Simulation summary

HfVO4 in P-4m2 by mBJ => reciprocal of the direction-averaged inverse hole effective mass 2.829 m_e, largest local magnetic moment (spin contribution) 0.884 μ_B
AlIn3N4 in Cm, No. 8, +0.75% (001) biaxial strain by r2SCAN => reciprocal of the direction-averaged inverse hole effective mass 0.293 m_e, E_strained − E_unstrained 1.113 meV atom⁻¹, avg. in-plane stress (+ = tension) 1.829 GPa
Mg3CdS3Te in P3m1, No. 156 by r2SCAN => reciprocal of the direction-averaged inverse hole effective mass 0.496 m_e
Pt4SeS7, sheet, +0.5% biaxial strain in its plane by r2SCAN => reciprocal of the direction-averaged inverse hole effective mass 0.754 m_e, E_strained − E_unstrained 0.626 meV atom⁻¹, mean in-plane 2D stress (positive = tensile) 0.594 N/m
Sn2BaCaO6 in P4/mmm, No. 123, lattice fixed to that of CaBaTi2O6 by PBE (remark: doubtful) => reciprocal of the direction-averaged inverse hole effective mass 1.091 m_e
AlInP2 in P3m1, No. 156 by MS2 => reciprocal of the direction-averaged inverse hole effective mass 0.337 m_e
InAlN2 in P3m1, -0.5% biaxial strain in the (0001) plane by RPBE+D3 => reciprocal of the direction-averaged inverse hole effective mass 0.440 m_e
Cd5S3Se2 in Cm, No. 8, +3% (001) biaxial strain by PBE => reciprocal of the direction-averaged inverse hole effective mass 0.212 m_e, E_strained − E_unstrained 8.810 meV atom⁻¹, avg. in-plane stress (+ = tension) 1.697 GPa